At the r²SCAN+U+rVV10 level, C4H20MnN4O18V6 in P-1, triclinic shows a ΔHf of -1.25 eV/atom.

According to DFT (r2SCAN), Mg3Ni2In4 in C2/m, monoclinic has a bare plasma frequency ωpl of 5.30 eV, a Fermi-surface rms average of vF of 7.36 ×10⁵ m/s, a resistivity–mean free path product (ρλ) of 13.6 ×10⁻¹⁶ Ω m², a plasma frequency along the direction where it is lowest of 4.85 eV, a Drude plasma energy (maximum over directions) of 5.58 eV and a product of resistivity and electron mean free path along the most favourable axis of 12.2 ×10⁻¹⁶ Ω m².

According to hybrid DFT (HSE06), Ac3Al2VO9 in P-3m1, trigonal has a size of the largest magnetic moment inside any vanadium atomic sphere of 1.51 μ_B.

At the DFT (r2SCAN) level, LaPd5As2 in Immm, orthorhombic shows a mean atomic volume of 18.0 Å³ per atom.

According to DFT (r2SCAN), TiPt6Al in P4/mmm has a Ti 3d PDOS at EF (states/eV/Ti atom) of 0.23, a Pt 5d PDOS at EF (states/eV/Pt atom) of 0.56 and an Al 3p PDOS at EF (states/eV/Al atom) of 0.11.

At the r²SCAN+U level, FeMoO4F in P4/nmm, tetragonal shows a single-crystal elastic constant C11 of 218 GPa, a single-crystal elastic constant C12 of 68.2 GPa, a single-crystal elastic constant C13 of 54.4 GPa, a single-crystal elastic constant C33 of 139 GPa, a single-crystal elastic constant C44 of 33.9 GPa and a single-crystal elastic constant C66 of 42.1 GPa.

At the DFT (r2SCAN) level, CsIrO3 in P6_3/mmc, hexagonal shows a computed band gap including spin-orbit coupling of 0.00 eV.

At the r²SCAN+rVV10 level, Rb4KCe3Se8 in R-3m, rhombohedral shows a ΔHf of -1.78 eV/atom.

According to DFT (r2SCAN), YHf2P3 in P-3m1, trigonal has a σ_abs/V for a small spherical nanoparticle in water at λ = 400–700 nm of 16 μm²/μm³ and a σ_abs/V for a small spherical nanoparticle in water at λ = 700–1350 nm of 12 μm²/μm³.

According to DFT (r2SCAN), ScTi3Fe8 in R3m, rhombohedral has a ΔHf of -0.22 eV/atom.

According to DFT (r2SCAN), BaAu2GaAl in P4/nmm has a DOS at EF with SOC of 0.54 per eV per atom.

According to r²SCAN+rVV10, ordered Ba0.75Ca0.25S in Cmmm, orthorhombic has an electron band mass of 0.48 m_0.